r2SCAN shifted to the HSE06 gap gives SrUO4 (R-3m) a n_∞ of 2.26, a high-frequency dielectric constant ε_∞ of 5.09, a refractive index at 589 nm of 2.37, a long-wavelength refractive-index anisotropy of 0.067, a refractive-index anisotropy at 589 nm of 0.139 and an Abbe number (ν_d) of 14.
r2SCAN predicts that Zr2RuGe2 (C2/m) has a cell volume per atom of 18 Å3/atom.
r2SCAN+rVV10 shifted to the HSE06 gap predicts that FrBr2 (#139) has a n_∞ of 2.11, a high-frequency dielectric constant ε_∞ of 4.44, a refractive index at 589 nm of 2.54, a long-wavelength refractive-index anisotropy of 1.151, a refractive-index anisotropy at 589 nm of 2.027 and an absorption threshold for vertical transitions at α = 1 μm⁻¹ of 2.64 eV.
r2SCAN gives K2TlZn2F7 (I4/mmm) a Zn–F nearest-neighbor distance of 2.00 Å, a K–F nearest-neighbor distance of 2.61 Å and a Tl–F nearest-neighbor distance of 2.89 Å.
r2SCAN predicts that RhNiY2B2N2 (#115) has a Bader partial charge averaged over Y sites of 1.93 e, a Bader partial charge averaged over Ni sites of -0.15 e, a Bader partial charge averaged over Rh sites of -0.65 e, a Bader partial charge averaged over B sites of 0.61 e and a Bader partial charge averaged over N sites of -2.13 e.
r2SCAN predicts that Ti4Bi8O21 (#5) has a mass density of 8.29 g/cm^3.
r2SCAN gives GaNiBa (#198) a 4p-projected electron count per Ga site in the occupied bands of 2.7 and a band center ε_4p − E_F of occupied Ga states of -1.86 eV.
r2SCAN+rVV10 predicts that Na8Sb2S (#12) has a ΔH_f of -0.7 eV/atom.
r2SCAN+rVV10 predicts that InBa2AsSe5 (#36) has an occupied As 4s band center relative to the valence band maximum of -9.90 eV, a 4p-projected electron count per As site in the occupied bands of 2.7, a 4p-projected electron count per Se site in the occupied bands of 4.9 and an occupied Se 4p band center relative to the valence band maximum of -1.79 eV.
r2SCAN gives Cd3BO7P (#33) a mean Bader basin volume V_Bader of Cd of 14.6 Å3, a mean Bader basin volume V_Bader of B of 1.7 Å3, a mean Bader basin volume V_Bader of P of 2.8 Å3 and a mean Bader basin volume V_Bader of O of 14.5 Å3.
r2SCAN predicts that Zn2Pd3Sr (#191) has a strontium electric field gradient (V_zz) of 3.09 ×10²¹ V/m², an EFG asymmetry parameter η at the Sr site of 0.00, a modulus of the strontium nuclear quadrupole coupling e²Qq/h of 22.8 MHz, a highest ν_NQR(Sr) of 3.79 MHz, a palladium electric field gradient (V_zz) of -10.9 ×10²¹ V/m² and an EFG asymmetry parameter η at the Pd site of 0.22.
r2SCAN+rVV10 gives C8H21NO4S (#2) a stiffness coefficient c24 of -1.3 GPa, a stiffness coefficient c25 of -0.1 GPa, a stiffness coefficient c26 of 2.9 GPa, a stiffness coefficient c34 of 5.6 GPa, a stiffness coefficient c35 of -0.2 GPa and a stiffness coefficient c36 of -1.0 GPa.
r2SCAN gives Rh4YSr (#216) an ε″ (interband, 3 eV) of 15 and an ε″ (interband, 5 eV) of 6.2.
r2SCAN predicts that NdSbO4 (P21/c) has an effective hole mass along a direction tilted 17° from the normal to the a–b plane of 4.8 m_e, a b-axis hole mass m_h,b of 4.9 m_e and a m_h* (17° from a) of 10 m_e.
r2SCAN gives Ni9Ti2Si (#123) a ΔH_f of -0.5 eV/atom.
r2SCAN+rVV10 predicts that Rb3La2ErSe6 (C2/m) has an Er–Se nearest-neighbor distance of 2.88 Å, a La–Se nearest-neighbor distance of 3.02 Å and a Rb–Se nearest-neighbor distance of 3.40 Å.
r2SCAN shifted to the HSE06 gap predicts that ordered NaAlSe0.5S1.5 (#5) has an absorption threshold for vertical transitions at α = 1 μm⁻¹ of 4.56 eV, a theoretical absorption onset energy minus bandgap of 0.15 eV, an absorption threshold for vertical transitions at α = 10 μm⁻¹ of 5.29 eV, a 589 nm absorption coefficient due to k-conserving transitions of 0.00 per μm and a limiting efficiency of a 0.5-micrometre-thick solar cell based on the direct absorption spectrum of 0.0 %.
r2SCAN predicts that ScRu2GaC (Cmcm) has a Ru–C nearest-neighbor distance of 1.83 Å, a Sc–C nearest-neighbor distance of 2.45 Å and a Ru–Ga nearest-neighbor distance of 2.49 Å.
r2SCAN+U gives TiO (#1) a Ti–O nearest-neighbor distance of 2.02 Å.
r2SCAN gives Ir2PrGe2 (#129) a density of states at the Fermi energy of 0.51 per eV per atom.
r2SCAN gives Ag3PtLa4 (#25) (remark: elastically unstable) a stiffness coefficient c11 of 68.5 GPa, a stiffness coefficient c12 of 42.6 GPa, a stiffness coefficient c13 of 50.4 GPa, a stiffness coefficient c22 of 79.0 GPa, a stiffness coefficient c23 of 53.6 GPa and a stiffness coefficient c33 of 81.1 GPa.
r2SCAN+rVV10 gives NbTiSe4 (#12) an ε″ (interband, 0.5 eV) of 21, an ε″ (interband, 0.75 eV) of 12, an ε″ (interband, 1 eV) of 14, an ε″ (interband, 1.25 eV) of 14, an ε″ (interband, 1.5 eV) of 14 and an ε″ (interband, 2 eV) of 6.6.
r2SCAN gives AuAg2Ca4 (#166) a 4d-projected electron count per Ag site in the occupied bands of 9.9, a band center ε_4d − E_F of occupied Ag states of -5.22 eV, a 5d-projected electron count per Au site in the occupied bands of 9.8 and a band center ε_5d − E_F of occupied Au states of -4.70 eV.
r2SCAN predicts that Ru3Si (#123) has a reflectivity at 450 nm of 63 %, a reflectivity at 550 nm of 56 %, a reflectivity at 633 nm of 66 % and a reflectivity at 650 nm of 67 %.